DFT results

## InZn₂Sc₃O₈ [Cm], (010) plane strained biaxially by +1%
PBE results
calculated direct gap E_g,dir: 2.168 eV